Calculated properties

HSE06 run on Pd2Sn (space group Pnma), Mo substituting for Sn, 1 in 8 finished: density of states within about 0.4 eV of the Fermi energy = 0.386 states/eV per atom
r2SCAN run on ZrVPt6 (space group P4/mmm) finished: density of states within about 0.4 eV of the Fermi energy = 0.583 states/eV per atom, spin polarization near E_F = 42.28 %, largest single-site spin moment (m_max) = 1.792 Bohr magnetons